Simulation summary

When the reaction Rh(Cp)* → Rh(cyclo[CCHCHCHCH])* + H* on Al/Rh-terminated RhAl(110) precovered with 2.0 Al(CH3) per nm² (supercell area of 1.01 nm²) is calculated with RPBE//rev-vdW-DF2 (remark: this method puts whole depositions too far uphill; an adsorbed state may be short-lived), the ΔEr (each adsorbed species calculated separately) is 0.76 eV.

When Co diffusing by the vacancy mechanism in Ni2Si (Pnma) (at a Ni lattice site with a paired Ni vacancy, cell axes ordered b < a < c) is calculated with r2SCAN, the q_Bader(Co) at the transition state is -0.18 e, the Co magnetic moment at the saddle point is 1.11 Bohr magnetons, the relaxation volume at the saddle point is -1.2 Å^3, the shortest Co-Si interatomic distance at the saddle point is 2.19 Å and the shortest Co-Ni interatomic distance at the saddle point is 2.48 Å.

We ran HSE06 on r2SCAN+rVV10 geometries on Ca-Zr co-doped wurtzite AlN with 8.33% Ca and 8.33% Zr on the cation sites (film orientation (0001), biaxial strain -3%, one Al40Ca4Zr4N48 SQS, switching path: uniform, via layered hexagonal) and found that its calculated bandgap energy (at the transition state) is 3.48 eV.

We ran B3LYP-D4/C-PCM on Si-O bond breaking by H3PO4(aq) in SiO2 modeled as a Si(OH)2F-OSi(OH)3 cluster (4 additional explicit H₂O, etchant at 1 mol L⁻¹, associative reaction path) (remark: this method missed its lab check) and found that its ΔG(lower → upper point) at T = 25 °C using the barrier-determining pair from ωB97M-V is 41.6 kJ mol⁻¹.

When gaseous Se(tBu)Cl (name: (tert-butyl)chloroselenium) is calculated with binary-encounter-Bethe (BEB) theory on G0W0 levels//ωB97X-D3(BJ) (remark: not checked against measurements), the electron impact energy at maximum σ_ion is 68 eV.

When a Sn_Ga-V_O pair in monoclinic Ga2O3 (on the 6-fold O-coordinated Ga site (mean Ga–O 2.00 Å) and the 4-fold Ga-coordinated O site (mean O–Ga 2.01 Å), magnetic moment 1 μB in the +2 charge state and 0 μB in the +1 state, metastable configuration for charges +2 and +1) is calculated with HSE06 + one-dimensional multiphonon theory (remark: one charge is never the lowest (negative U); the pair isn't bound at some charges; from an extrapolated curve; near or past the s-wave limit, so it only shows fast capture; such values missed their lab check badly, and real capture can be far faster), the direct nonradiative multiphonon electron capture cross section at T = 300 K, initial charge state +2 is 4.4e-13 cm², the direct nonradiative multiphonon electron capture cross section at T = 150 K, initial charge state +2 is 4.6e-13 cm², the direct nonradiative multiphonon electron capture cross section at T = 450 K, initial charge state +2 is 4.8e-13 cm², the electron capture coefficient Cn at 300 K by direct multiphonon capture, initial charge state +2 is 1e-05 cm³/s and the activation energy of the electron capture cross-section near 300 K, charge state +2 is 0.00 eV.

When the gas-phase dissociative ionization e⁻ + SbH(tBu)2 → SbH(tBu)⁺ (rearranged) + tBu + 2 e⁻ is calculated with r2SCAN-D4//ωB97X-D3(BJ) (remark: not checked against measurements), the 0 K thermochemical limit for the reaction is 9.28 eV.

When W on Al's site in wurtzite AlN (P63mc) (charge +1, spin 1, about C3v symmetry, nucleus: N with 3 Al at 1.90 to 1.92 Å and 1 W at 1.97 Å, 1.97 Å from the atom with the most spin, mean of 3 alike) is calculated with r2SCAN on HSE06 geometries (remark: in a test radical the isotropic part was over 25% off the all-electron value), the isotropic part of the nitrogen-14 hyperfine tensor is 0.60 MHz and the axial part b of the ¹⁴N hyperfine interaction (A∥ = a_iso + 2b) is 1.47 MHz.

We ran PBEsol on Co diffusion along the Σ13 (31-40)[0001] symmetric tilt grain boundary in hcp Ru (remark: the same calculation in r2SCAN missed its lab check) and found that its segregation energy relative to the most stable site in bulk Ru (negative = favourable) is -0.50 eV.

We ran r2SCAN on an O atom (bonded to 2 Ga and 2 Zn at 1.90 to 2.11 Å) in amorphous gallium-zinc oxide (5:1 Ga:Zn) (non-defective cell, melt-quench realization 8) (remark: such values missed their lab check; a learned potential made the glass) and found that its ¹⁷O QCC (C_Q) is 2.52 MHz and its quadrupole asymmetry parameter η is 0.61.

When CH3CHOH* → CH3CHO* + H* on Pt(111) is calculated with rev-vdW-DF2 (remark: this method missed its lab check), the activation energy from the adsorbed reactant is 0.66 eV.

We ran r2SCAN+rVV10//rev-vdW-DF2 on atomic H adsorbed on Si-terminated tetragonal MoSi2(112) precovered with 7.3 H per nm² (1.65 nm² cell) (remark: the same calculation in rev-vdW-DF2 missed its lab check on clean surfaces) and found that its formation energy relative to H2(g) is -0.37 eV.

When RhH(CO)3 + HBr → RhH2Br(CO)3 (gas phase, oxidative addition) is calculated with transition-state theory with Eckart tunneling on r2SCAN-D4//ωB97X-D3(BJ) (remark: the same calculation in ωB97M-V missed its lab check on rates; may be far slower at low pressure), the log₁₀ of the rate coefficient in cm³ molecule⁻¹ s⁻¹ at 100 °C in the high-pressure limit is -13.3, the log₁₀ of the rate coefficient in cm³ molecule⁻¹ s⁻¹ at 200 °C in the high-pressure limit is -13.3, the log₁₀ of the rate coefficient in cm³ molecule⁻¹ s⁻¹ at 300 °C in the high-pressure limit is -13.2 and the log₁₀ of the rate coefficient in cm³ molecule⁻¹ s⁻¹ at 400 °C in the high-pressure limit is -13.2.

When the reaction N(g) → N(surface) on Si(100) slab with N surface coverage of 1.7 atoms per square nanometre, built from the bare p(2×2) surface with buckled dimers (1.18 nm² supercell) is calculated with rev-vdW-DF2//r2SCAN+rVV10 (remark: r2SCAN+rVV10 missed its lab check on metals; a rebuilt layer, which a real surface needn't reach), the mean energy of reaction for building up this coverage from zero is -6.31 eV.

When the product complex of the gas-phase ligand exchange W((CH3)3CN)2(N(CH3)2)2 + Si2H6 → WH((CH3)3CN)2(N(CH3)2) + CH3N(CH3)SiH2SiH3 (multiplicity: singlet) is calculated with r2SCAN-D4//ωB97X-D3(BJ) (remark: not checked against measurements), the relative enthalpy ΔH at 298 K (isolated reactants taken as zero) is 6.9 kJ mol⁻¹.

When Ti4 cluster on Rh(111) (unreacted with the surface) is calculated with r2SCAN+rVV10 (remark: this method missed its lab check; the slab's magnetism may be an artefact), the energy of the heaped or upright form relative to the flat-lying form is 3.44 eV.

When the surface reaction cyclo[C(CH3)(NCH3)N(CH3)SiH]* -> cyclo[C(CH3)(NCH3)N(CH3)Si]* + H* on mixed Ni–Si-terminated NiSi(010) (cell setting with b < a < c) is calculated with harmonic transition-state theory on r2SCAN+rVV10//rev-vdW-DF2 (remark: the same calculation in rev-vdW-DF2 missed its lab check on barriers; a bond is so stretched that an adsorbate may be little more than its pieces; only an estimate, as no saddle converged), the 300 °C reverse rate constant per site at unit coverages, log10(k/s⁻¹) is 8.9.

We ran ωB97M-V//ωB97X-D3(BJ) on gaseous AsMe2(OiPr) (name: isopropoxydimethylarsine) (remark: not checked against measurements; the ion is at best metastable) and found that its adiabatic electron affinity (EA_a) is -0.64 eV and its anion vertical electron detachment energy (VEDE) is 0.98 eV.

When a Ga atom (with a share of the trapped electrons; neighbours O at 1.88, 1.88 and 1.93 Å; nearest metal Ga at 2.78 Å; 1.5 Å from the defect) at an O vacancy (charge 0; the missing O was bonded to 2 In and 2 Ga; nearest metals Ga at 1.5 Å, In at 1.8 Å, In at 2.2 Å, Ga at 2.5 Å and Ga at 3.7 Å) in amorphous indium-gallium oxide (1:2 In:Ga) is calculated with LAK on r2SCAN geometries (remark: such values missed their lab check; a learned potential made the glass), the ⁷¹Ga NMR quadrupolar coupling parameter C_Q is 23.6 MHz and the quadrupole asymmetry parameter η is 0.48.

When the pre-reaction complex of the gas-phase oxidative addition RhH(CO)3 + PH3 → RhH2(PH2)(CO)3 (multiplicity: singlet) is calculated with r2SCAN-D4//ωB97X-D3(BJ) (remark: not checked against measurements), the relative enthalpy ΔH at 298 K (isolated reactants taken as zero) is -89.2 kJ mol⁻¹.

We ran HSE06 ΔSCF on r2SCAN geometries on a Ga atom (neighbours O at 1.80, 1.82, 1.84 and 1.94 Å; nearest metal In at 3.01 Å; 2.23 Å from the defect) at an O vacancy (charge +2; the missing O was bonded to 3 In and 1 Ga; nearest metals Ga at 2.2 Å, In at 2.3 Å, In at 2.8 Å and Ga at 3.9 Å) in amorphous indium gallium zinc oxide with an atomic ratio of In:Ga:Zn = 10:1:1 (remark: not checked against measurements; a learned potential made the glass; includes a lasting rearrangement of the glass; without the cell's charged background, about 0.2 eV higher per unit of positive charge) and found that its Ga 2p BE shift vs. mean Ga BE of the defect-free film is 0.39 eV.

We ran r2SCAN+rVV10 on a Cl atom (in ClHO2V; bonded to V) of the adsorbed product of the step O-VOCl2* + H2O → O-VOCl(OH)* + HCl (earlier: VOCl3 binds at O-H and loses Cl as HCl) on (101) surface of α-cristobalite SiO2 with a single-silanol density of 4.9 nm⁻² (adsorption density 0.61 nm⁻²) (remark: the product may have lower forms) and found that its bond length d(Cl-V) is 2.16 Å and its z coordinate relative to the highest non-hydrogen atom of the slab without adsorbate is 3.2 Å.

We ran DD-r2SCAN on Hf on In's site next to a vacancy of Ga in InGaZnO4 (P2/m) (with its cations ordered, on the In site with 6 O neighbours at a mean 2.19 Å, net spin 2 μB at charge 0 and 1 μB at charge -1) (remark: one charge is never the lowest (negative U); from an extrapolated curve; such barriers missed their lab check, and real ones can be far lower) and found that its classical electron-capture energy barrier from the crossing of the configuration-coordinate curves, initial charge 0 is 0.17 eV and its hole capture barrier Eb (classical, CCD, initial charge state q = -1) is 0.22 eV.

We ran PBEsol ΔSCF on r2SCAN geometries on an O atom (bonded to 2 Hf at 2.12 to 2.23 Å and 2 Zr at 2.20 to 2.33 Å; 3.2 Å from the defect's centre; 4.0 Å into the orthorhombic Hf0.5Zr0.5O2 from the electrode's outer plane that the polarization points towards) at interstitial O (1.9 Å into the orthorhombic Hf0.5Zr0.5O2 from the electrode's outer plane that the polarization points towards) in a stack of metal–insulator–metal stack of o-Hf0.5Zr0.5O2 and two W(001) contacts, enriched in oxygen by 6.0 atoms per nm² (remark: atoms' shifts narrowly missed their lab check; one small model of the interface; the stack has a lower, rebuilt form; includes a wider rearrangement of the stack; the shift's zero is unsure by a few tenths of an eV) and found that its O 1s core-level binding energy shift, referenced to the mean line 3 to 5.5 Å from the metal in orthorhombic Hf0.5Zr0.5O2 without the defect is -0.06 eV, its initial-state part of the O 1s shift (relative to the mean line 3 to 5.5 Å from the metal in the orthorhombic Hf0.5Zr0.5O2 without the defect) is -0.01 eV and its final-state (screening) part of the O 1s shift (relative to the mean line 3 to 5.5 Å from the metal in the orthorhombic Hf0.5Zr0.5O2 without the defect) is -0.05 eV.

We ran PBE0-D3(BJ)//ωB97X-D3(BJ) on the pre-reaction complex of the gas-phase oxidative addition NiCl2 + HI → NiHCl2I (S = 1) (remark: not checked against measurements) and found that its relative enthalpy ΔH at 298 K (isolated reactants taken as zero) is -46.0 kJ mol⁻¹.

We ran B3LYP-D4/C-PCM with no outer waters on [Cr(C3H2O4)2(H2O)2]- (solvent: water) (octahedral, quartet, ligand bound by 4 carboxyl O; ligand, in any protonation state: malonate) and found that its r(O–H) for the most positive H is 0.972 Å, its zero-point vibrational energy (ZPVE) is 421.2 kJ mol⁻¹ and its CN of Cr is 6.

We ran r2SCAN on an In_Ga-Li_Ga pair in GaN (in the q = -2 charge state) and found that its Q_N (Bader, single atom at r = 1.3 Å from the defect centre) is -1.62 e, its Q_N (Bader, single atom at r = 2.3 Å from the defect centre) is -1.60 e, its Q_N (Bader, single atom at r = 2.5 Å from the defect centre) is -1.65 e, its Q_N (Bader, single atom at r = 2.6 Å from the defect centre) is -1.65 e, its Ga Bader charge (mean of 4 atoms, 2.8 Å from defect centre) is 1.60 e and its N Bader charge (mean of 2 atoms, 3.3 Å from defect centre) is -1.61 e.

We ran HSE06 on a F_O-V_O pair in θ-Al2O3 (charge 0, spin 1/2, on the O site with 3 Al at a mean 1.83 Å and the O site with 3 Al at a mean 1.79 Å, about C1 symmetry, nucleus: Al with 5 O at 1.88 to 2.04 Å, 2.84 Å from the atom with the most spin) and found that its ²⁷Al quadrupolar coupling constant is -5.01 MHz, its η is 0.80, its local spin population from Voronoi analysis is 0.245 electrons, its PAW-sphere s spin population of the atom is 0.061 electrons, its p-orbital spin population in the atom's PAW sphere is 0.049 electrons and its d-orbital spin population in the atom's PAW sphere is 0.010 electrons.

We ran ωB97M-V//r2SCAN+rVV10 on Ti(OiPr)4 adsorbed on Ge(100)-(2×1), with one OH and one H on each dimer, and every OH on the same side of the row (coverage 0.39 per nm², reacted: TiC12H29O5 (with OH from the surface, on Ge)) (remark: not checked against measurements; other products may be lower) and found that its reactive adsorption energy relative to the gas-phase molecule (negative = exothermic) is -1.45 eV.

We ran PBEsol on HSE06 geometries on a Cl_C-N_i pair in 4H-CSi (4H polytype, charge -1, spin 1/2, on the hexagonal site of C, about Cs symmetry, nucleus: C with 4 Si at 1.83 to 1.90 Å, 1.9 Å from the atom with the most spin, mean of 3 alike) and found that its isotropic ¹³C hyperfine coupling constant is 45.2 MHz, its anisotropic ¹³C HFC A_aniso (A∥ = A_iso + 2A_aniso) is 3.96 MHz and its local spin population from Voronoi analysis is 0.051 electrons.

When the Rh_Mo defect 1.5 Å beneath the Si-terminated (110) surface of Mo3Si is calculated with RPBE on rescaled rev-vdW-DF2 geometries (remark: the same calculation in rev-vdW-DF2 missed its lab check on pure metals), the substitutional energy of Rh at the Mo site (μ_Rh and μ_Mo from the pure solids) is 0.36 eV and the energy of segregation from the corresponding site 4.1 Å deep to this site (negative if favorable) is -0.19 eV.

We ran r2SCAN on an O atom (bonded to 1 In and 3 Zn; 3.56 Å from the defect) at interstitial H (charge -1; as a hydroxyl; nearest metals Zn at 2.3 Å, Zn at 2.4 Å, Zn at 2.5 Å, In at 2.9 Å and Zn at 2.9 Å) in amorphous indium gallium zinc oxide with an atomic ratio of In:Ga:Zn = 5:1:6 (remark: not checked against measurements; a learned potential made the glass; it may ionize in a larger cell; metals trap two of the electrons, and in HSE06 such forms are almost never as stable as charge +1; includes a lasting rearrangement of the glass; without the cell's charged background, about 0.2 eV higher per unit of positive charge; with the core hole its sign may differ) and found that its initial-state O 1s core-level binding energy shift relative to the O average in the defect-free film is 0.10 eV and its O 1s BE shift (initial state only, same atom, defective minus pristine) is -0.43 eV.